Calculated properties

Q: What does transition-state theory on HSE06-D3(BJ)//r2SCAN+rVV10 give for the reaction Si-H* + BCl3 → Si-BCl2* + HCl (ligand exchange on a hydrogen-ended surface) on H-terminated Si0.5Ge0.5(100)-(2×1) with one H per dimer atom (cell cross-section 1.22 nm² parallel to the surface) (remark: not checked against measurements; one random arrangement of the alloy)?
A: The log10 of the reaction rate per free site in s⁻¹ from the gas at 1 Torr and 100 °C is -12.5, the log10 of the reaction rate per free site in s⁻¹ from the gas at 1 Torr and 200 °C is -9.4, the log10 of the reaction rate per free site in s⁻¹ from the gas at 1 Torr and 300 °C is -7.4, the log10 of the reaction rate per free site in s⁻¹ from the gas at 1 Torr and 400 °C is -5.9, the log10 of the rate coefficient in s⁻¹ for crossing the barrier out of the adsorbed state at 100 °C is -6.4 and the log10 of the rate coefficient in s⁻¹ for crossing the barrier out of the adsorbed state at 200 °C is -2.4.

Q: What does transition-state theory on HSE06-D3(BJ)//r2SCAN+rVV10 give for the reaction AsH3(g) → AsH2* + H* (dissociative adsorption) at the two atoms of one dimer (bare Ge and bare Ge) on clean, fully strained Si0.75Ge0.25(001)-2×1, lattice-matched in plane to Si (strain −1.0%) (cell cross-section 2.36 nm² parallel to the surface) (remark: r2SCAN+rVV10 missed its lab check on barriers; one random arrangement of the alloy)?
A: The log10 of the reaction rate per free site in s⁻¹ from the gas at 1 Torr and 400 °C is 3.5, the log10 of the reaction rate per free site in s⁻¹ from the gas at 1 Torr and 600 °C is 3.3, the log10 of the reaction rate per free site in s⁻¹ from the gas at 1 Torr and 800 °C is 3.2 and the log10 of the reaction rate per free site in s⁻¹ from the gas at 1 Torr and 1000 °C is 3.2.

Q: What does transition-state theory on HSE06-D3(BJ)//r2SCAN+rVV10 with a ωB97M-V cluster correction give for the reaction PCl3(g) → PCl2* + Cl* (dissociative adsorption) at the two atoms of one dimer (bare Si and bare Si) on Cl-terminated Si(001)-2×1 (except at the reaction site) (calculated in a cell of 2.36 square nanometers) (remark: r2SCAN+rVV10 missed its lab check on barriers)?
A: The log10 of the reaction rate per free site (s⁻¹) from the gas phase at 1 Torr and 600 °C is 4.2, the log10 of the reaction rate per free site (s⁻¹) from the gas phase at 1 Torr and 800 °C is 3.7, the log10 of the reaction rate per free site (s⁻¹) from the gas phase at 1 Torr and 1000 °C is 3.4, the common logarithm of the rate coefficient in s⁻¹ for reaction from the adsorbed state at T = 400 °C is 11.3, the common logarithm of the rate coefficient in s⁻¹ for reaction from the adsorbed state at T = 600 °C is 11.7 and the common logarithm of the rate coefficient in s⁻¹ for reaction from the adsorbed state at T = 800 °C is 12.0.

Task: estimate the transition-state theory on r2SCAN+rVV10 result for the etch step (*Ge)2GeF2 + HF(g) → (*Ge)GeF3 + *GeH (HF breaking the Ge-Ge back bond; once the site has reacted with 1 F2) on Ge(111), with one F on each top Ge atom (1.25 nm² cell) (remark: this method missed its lab check on barriers; an adsorbed atom starts beneath the surface; other bonds change too).
Answer: log10 of the reaction rate per free site in s⁻¹ from the gas phase at 1 Torr and 25 °C -12.5, log10 of the reaction rate per free site in s⁻¹ from the gas phase at 1 Torr and 250 °C -5.5, log10 of the reaction rate per free site in s⁻¹ from the gas phase at 1 Torr and 600 °C -1.6, common logarithm of the rate coefficient in s⁻¹ for crossing the barrier from the adsorbed state at 25 °C -8.9, common logarithm of the rate coefficient in s⁻¹ for crossing the barrier from the adsorbed state at 250 °C 0.6 and common logarithm of the rate coefficient in s⁻¹ for crossing the barrier from the adsorbed state at 600 °C 5.7

Task: estimate the transition-state theory on rev-vdW-DF2//r2SCAN+rVV10 result for the reaction N-H* + Si(nPr)Cl3 → N-Si(nPr)Cl2* + HCl (first ligand exchange) on β-phase Si3N4(0001) with surface group densities of 6.0 nm⁻² (NH2) and 6.0 nm⁻² (NH) (cell cross-section 1.50 nm² parallel to the surface) (remark: r2SCAN+rVV10 missed its lab check on barriers).
Answer: log10 of the reaction rate per free site in s⁻¹ from the gas at 1 Torr and 100 °C -2.8, log10 of the reaction rate per free site in s⁻¹ from the gas at 1 Torr and 200 °C -2.4, log10 of the reaction rate per free site in s⁻¹ from the gas at 1 Torr and 300 °C -2.1, log10 of the reaction rate per free site in s⁻¹ from the gas at 1 Torr and 400 °C -1.9, log10 of the rate coefficient in s⁻¹ for crossing the barrier out of the adsorbed state at 100 °C 4.7 and log10 of the rate coefficient in s⁻¹ for crossing the barrier out of the adsorbed state at 200 °C 6.2

Q: What does transition-state theory on r2SCAN+rVV10 give for the ligand transfer F* + BCl3 → Cl* + BFCl2, which hands Cl to a top Al atom (originally bonded to 6 F; already with 2 Cl in place of as many F) on 6-coordinate surface site on α-AlF3(01-12) (simulation cell with a 1.92 nm² cross-section parallel to the surface) (remark: this method missed its lab check on barriers; a higher saddle may lie on the way; the barrier may be largely the molecule's release from another site; the products lie above the transition state)?
A: The log10 of the reaction rate per free site (s⁻¹) from the gas at 1 Torr and 250 °C is -16.0, the log10 of the reaction rate per free site (s⁻¹) from the gas at 1 Torr and 350 °C is -13.1, the log10 of the unimolecular rate constant in s⁻¹ at 150 °C, adsorbed state to transition state is -20.2, the log10 of the unimolecular rate constant in s⁻¹ at 250 °C, adsorbed state to transition state is -13.8 and the log10 of the unimolecular rate constant in s⁻¹ at 350 °C, adsorbed state to transition state is -9.4.

Task: estimate the transition-state theory on RPBE//r2SCAN+rVV10 result for the reaction PH3(g) → PH2* + H* (dissociative adsorption) at the two atoms of one dimer (bare Si and bare Si) on clean Si(001)-2×1, with one Ga atom just under the site (2.36 nm² cell) (remark: r2SCAN+rVV10 missed its lab check on barriers).
Answer: log10 of the reaction rate per free site in s⁻¹ from the gas at 1 Torr and 600 °C 2.1, log10 of the reaction rate per free site in s⁻¹ from the gas at 1 Torr and 800 °C 2.2 and log10 of the reaction rate per free site in s⁻¹ from the gas at 1 Torr and 1000 °C 2.3

Q: What does transition-state theory on r2SCAN+rVV10 give for the etch step (*O)2SiF2 + Cl2(g) → (*O)SiClF2 + *OCl (Cl2 breaking the Si-O back bond; once the site has reacted with 1 HF) on amorphous SiO2 with a surface OH concentration of 4.1 × 10¹⁴ cm⁻² (reacting Si: initial d(Si-F) = 1.57, 1.58 Å, d(Si-O) = 1.61, 1.61 Å, 1.61 Å bond broken, 1.45 nm² supercell) (remark: this method missed its lab check on barriers; a lower path may exist; one patch of a glass that a learned potential made; one site of one small amorphous model; the surface is metastable, as it has a lower form)?
A: The log10 of the reaction rate per free site in s⁻¹ from the gas phase at 1 Torr and 25 °C is -40.2, the log10 of the reaction rate per free site in s⁻¹ from the gas phase at 1 Torr and 250 °C is -22.1, the log10 of the reaction rate per free site in s⁻¹ from the gas phase at 1 Torr and 600 °C is -12.3, the common logarithm of the rate coefficient in s⁻¹ for crossing the barrier from the adsorbed state at 25 °C is -36.0, the common logarithm of the rate coefficient in s⁻¹ for crossing the barrier from the adsorbed state at 250 °C is -15.6 and the common logarithm of the rate coefficient in s⁻¹ for crossing the barrier from the adsorbed state at 600 °C is -4.8.

Q: What does transition-state theory on r2SCAN+rVV10 give for the etch step CH3F(g) → CH2 (on 3 W) + F (on 1 W) + H (on 3 W) (CH3F breaking its C-F bond) on bare WC(0001), ending in W (0.88 nm² cell) (remark: not checked against measurements; the saddle may be that of another motion)?
A: The log10 of the reaction rate per free site (s⁻¹) from the gas at 1 Torr and 25 °C is -3.0, the log10 of the reaction rate per free site (s⁻¹) from the gas at 1 Torr and 250 °C is -0.9, the log10 of the reaction rate per free site (s⁻¹) from the gas at 1 Torr and 600 °C is 0.5, the log10 of the unimolecular rate constant in s⁻¹ at 25 °C, adsorbed state to transition state is 0.3, the log10 of the unimolecular rate constant in s⁻¹ at 250 °C, adsorbed state to transition state is 5.2 and the log10 of the unimolecular rate constant in s⁻¹ at 600 °C, adsorbed state to transition state is 8.0.

Q: What does transition-state theory on RPBE//r2SCAN+rVV10 give for the etch step CCl4(g) → CCl3 (near the surface, with no covalent bond to it) + Cl (on 1 Hf), where the CCl3 is held as a cation (CCl4 breaking its C-Cl bond) on bare monoclinic HfO2(-111) (1.31 nm² cell) (remark: not checked against measurements; the saddle may be that of another motion)?
A: The log10 of the reaction rate per free site (s⁻¹) from the gas at 1 Torr and 25 °C is -21.6, the log10 of the reaction rate per free site (s⁻¹) from the gas at 1 Torr and 250 °C is -11.6 and the log10 of the reaction rate per free site (s⁻¹) from the gas at 1 Torr and 600 °C is -6.1.

Q: What does transition-state theory on RPBE//r2SCAN+rVV10 give for the reaction O-InMe2* + H2O → O-InMe(OH)* + CH4 (co-reactant's ligand exchange; following O-H* + InMe3 → O-InMe2* + CH4; the grafted In is bonded to one O and one OH of the surface) on hydroxylated rutile SnO2(110), with 4.7 terminal OH and 4.7 bridging OH per nm² (1.29 nm² cell) (remark: r2SCAN+rVV10 missed its lab check on barriers; a lower path may exist; sensitive to the slab's thickness)?
A: The log10 of the reaction rate per free site in s⁻¹ from the gas at 1 Torr and 100 °C is -9.3, the log10 of the reaction rate per free site in s⁻¹ from the gas at 1 Torr and 200 °C is -6.8, the log10 of the reaction rate per free site in s⁻¹ from the gas at 1 Torr and 300 °C is -5.1, the log10 of the reaction rate per free site in s⁻¹ from the gas at 1 Torr and 400 °C is -3.9, the log10 of the rate coefficient in s⁻¹ for crossing the barrier out of the adsorbed state at 100 °C is -1.7 and the log10 of the rate coefficient in s⁻¹ for crossing the barrier out of the adsorbed state at 200 °C is 1.5.

Task: estimate the transition-state theory on HSE06-D3(BJ)//r2SCAN+rVV10 result for the reaction PH3(g) + H* → PH2* + H2(g) (exchange with a surface group; the molecule's H atom bonds to the surface group's H atom, and the rest of the molecule stays on the surface) at a surface P atom on H-passivated GaP(001) with a 2×2 reconstruction (one H atom per surface dimer, 1.18 nm² supercell) (remark: not checked against measurements).
Answer: log10 of the reaction rate per free site in s⁻¹ from the gas at 1 Torr and 400 °C -9.8, log10 of the reaction rate per free site in s⁻¹ from the gas at 1 Torr and 550 °C -7.6, log10 of the reaction rate per free site in s⁻¹ from the gas at 1 Torr and 700 °C -6.0, log10 of the rate coefficient in s⁻¹ for crossing the barrier out of the adsorbed state at 400 °C -3.4, log10 of the rate coefficient in s⁻¹ for crossing the barrier out of the adsorbed state at 550 °C -0.8 and log10 of the rate coefficient in s⁻¹ for crossing the barrier out of the adsorbed state at 700 °C 1.1

Task: estimate the transition-state theory on RPBE//r2SCAN+rVV10 result for the etch step NF3(g) → F (on 1 Mg) + NF2 (on 3 Mg and 1 O) (NF3 breaking its N-F bond) on uncovered MgO (100) crystal face (computational cell spanning 1.41 nm² in the surface plane) (remark: not checked against measurements).
Answer: log10 of the reaction rate per free site in s⁻¹ from the gas phase at 1 Torr and 25 °C -19.1, log10 of the reaction rate per free site in s⁻¹ from the gas phase at 1 Torr and 250 °C -9.9 and log10 of the reaction rate per free site in s⁻¹ from the gas phase at 1 Torr and 600 °C -4.8

Task: estimate the transition-state theory on RPBE//r2SCAN+rVV10 result for the reaction Al(CH3)3(g) + H* → Al(CH3)2* + CH4(g) (exchange with a surface group; the molecule's C atom bonds to the surface group's H atom, and the rest of the molecule stays on the surface) at a surface P atom on H-passivated InP(001) with a 2×2 reconstruction (one H atom per surface dimer, 1.39 nm² supercell) (remark: not checked against measurements).
Answer: log10 of the reaction rate per free site in s⁻¹ from the gas at 1 Torr and 400 °C -3.8, log10 of the reaction rate per free site in s⁻¹ from the gas at 1 Torr and 550 °C -3.0 and log10 of the reaction rate per free site in s⁻¹ from the gas at 1 Torr and 700 °C -2.4

Q: What does transition-state theory on ωB97M-V//r2SCAN+rVV10 with a CCSD(T) cluster correction give for the reaction Ge2H6(g) → GeH3* + GeH3* (dissociative adsorption; GeH3 goes to the Si atom and GeH3 to the C atom) at the two atoms of one dimer (bare Si and bare C) on Si(001)-(2×1):H surface, apart from the reacting sites (cell cross-section 2.36 nm² parallel to the surface) (remark: r2SCAN+rVV10 missed its lab check on barriers)?
A: The log10 of the reaction rate per free site in s⁻¹ from the gas at 1 Torr and 400 °C is -0.9, the log10 of the reaction rate per free site in s⁻¹ from the gas at 1 Torr and 600 °C is -0.3, the log10 of the reaction rate per free site in s⁻¹ from the gas at 1 Torr and 800 °C is 0.2, the log10 of the reaction rate per free site in s⁻¹ from the gas at 1 Torr and 1000 °C is 0.5, the log10 of the rate coefficient in s⁻¹ for crossing the barrier out of the adsorbed state at 400 °C is 7.6 and the log10 of the rate coefficient in s⁻¹ for crossing the barrier out of the adsorbed state at 600 °C is 8.7.

Q: What does transition-state theory on r2SCAN+rVV10 give for the etch step CF4(g) → CF3 (on 1 Ru) + F (on 3 Ru) (CF4 breaking its C-F bond) on bare ruthenium (0001) facet (simulation cell with a 1.01 nm² cross-section parallel to the surface) (remark: not checked against measurements)?
A: The log10 of the reaction rate per free site (s⁻¹) from the gas at 1 Torr and 25 °C is -20.7, the log10 of the reaction rate per free site (s⁻¹) from the gas at 1 Torr and 250 °C is -10.0, the log10 of the reaction rate per free site (s⁻¹) from the gas at 1 Torr and 600 °C is -4.0, the log10 of the unimolecular rate constant in s⁻¹ at 25 °C, adsorbed state to transition state is -14.4, the log10 of the unimolecular rate constant in s⁻¹ at 250 °C, adsorbed state to transition state is -2.4 and the log10 of the unimolecular rate constant in s⁻¹ at 600 °C, adsorbed state to transition state is 4.0.